First-principles data

1. tetragonal BaCu2O2 in I4_1/amd, No. 141: a photodiode's simulation (drift-diffusion, with HSE06's gap and AMSET on r2SCAN's bands) photodiode bandwidth 2.22 GHz, bandwidth-efficiency product 2.22 GHz, saturation current density 193.8 A/cm², quantum efficiency at 248 nm 100 %